MACE-MPA-0 (machine-learned potential) predicts that Br1 Cl2 I1 K4 (space group P2/m) (periodic 3/3 multilayer) has an E$_{form}$ of -1.90 eV/atom.
GFN1-xTB (tight binding) gives Mo2 Nb1 S8 Ta1 (space group Pm) (periodic 1/1 multilayer) a density of states N(E) averaged over approximately E$_F$ ± 0.4 eV of 0.577 states/eV per atom, a polycrystalline shear modulus in the Voigt-Reuss-Hill approximation of 25.74 GPa, a polycrystalline Young's modulus (Hill) of 67.14 GPa and a Voigt-Reuss-Hill Poisson ratio ν$_{VRH}$ of 0.304.